ωB97M-V//ωB97X-D3(BJ) predicts that the gas-phase dissociation GeH2(NMe2)⁺ → GeH2⁺ (as loosely held pieces) + NMe2 (remark: not checked against measurements) has an energy of dissociation at 0 K of 4.29 eV.
ωB97M-V//ωB97X-D3(BJ) predicts that the gas-phase dissociation InMe(OMe)⁺ → InMe⁺ + OCH3 (remark: not checked against measurements) has an energy of dissociation at 0 K of 2.63 eV.
ωB97M-V//ωB97X-D3(BJ) gives the gas-phase dissociation GaHEt⁺ → GaEt + H⁺ (remark: not checked against measurements) an energy of dissociation at 0 K of 8.78 eV.
ωB97M-V//ωB97X-D3(BJ) gives the BCl⁺ + NH2 dissociation channel of isolated BCl(NH2)⁺ (remark: not checked against measurements) an energy of dissociation at 0 K of 7.23 eV.
ωB97M-V//ωB97X-D3(BJ) predicts that the gas-phase dissociation W(C6H6)(CO)2⁺ → W(C6H6)(CO)⁺ + CO (remark: not checked against measurements; far from the other functionals) has an energy of dissociation at 0 K of 1.98 eV.
ωB97M-V//ωB97X-D3(BJ) predicts that the dissociation of rearranged MnO2F⁺ into MnO2 and F⁺ in the gas phase (remark: not checked against measurements; unsure, as CCSD(T) disagrees; spin-contaminated) has an energy of dissociation at 0 K of 12.38 eV.
ωB97M-V//ωB97X-D3(BJ) gives MnH(CO)⁻(g) → MnH⁻(g) + CO(g) (remark: not checked against measurements; spin-contaminated) an energy of dissociation at 0 K of 0.54 eV.
ωB97M-V//ωB97X-D3(BJ) gives the gas-phase dissociation SiH2(OEt)⁻ → SiH(OEt)⁻ + H (remark: not checked against measurements) an energy of dissociation at 0 K of 3.30 eV.
ωB97M-V//ωB97X-D3(BJ) gives the fragmentation pathway [GeF2I2]⁺ → GeFI2 + [F]⁺ (gas phase) (remark: not checked against measurements) an energy of dissociation at 0 K of 12.27 eV.
ωB97M-V//ωB97X-D3(BJ) predicts that the gas-phase dissociation Cu(dmap)⁺ → Cu⁺ + dmap (dmap: 1-dimethylamino-2-propoxo) (remark: not checked against measurements) has an energy of dissociation at 0 K of 3.77 eV.
ωB97M-V//ωB97X-D3(BJ) gives the gas-phase dissociation ZrCpH⁺ → ZrCp + H⁺ (remark: not checked against measurements; a ground state's spin is unsure) an energy of dissociation at 0 K of 10.76 eV.
ωB97M-V//ωB97X-D3(BJ) predicts that the gas-phase dissociation InMe(OH)2⁻ → InMe(OH) + OH⁻ (remark: not checked against measurements) has an energy of dissociation at 0 K of 2.80 eV.
ωB97M-V//ωB97X-D3(BJ) gives the gas-phase dissociation PHCl⁻ → PH + Cl⁻ (remark: not checked against measurements) an energy of dissociation at 0 K of 1.29 eV.
ωB97M-V//ωB97X-D3(BJ) predicts that the gas-phase dissociation MeCpH⁺ → MeCp + H⁺ (parent molecule: 1-methylcyclopentadiene) (remark: not checked against measurements) has an energy of dissociation at 0 K of 8.99 eV.
ωB97M-V//ωB97X-D3(BJ) predicts that the gas-phase dissociation Al(NMe2)3⁺ → Al(NMe2)2 + NMe2⁺ (remark: not checked against measurements; a ground state's spin is unsure; the ion is taken intact, though it has a lower isomer) has an energy of dissociation at 0 K of 5.36 eV.
ωB97M-V//ωB97X-D3(BJ) predicts that the gas-phase dissociation ZrCl3(dmp)⁺ → ZrCl3⁺ + dmp (dmp: 3-dimethylaminopropyl) (remark: not checked against measurements) has an energy of dissociation at 0 K of 3.68 eV.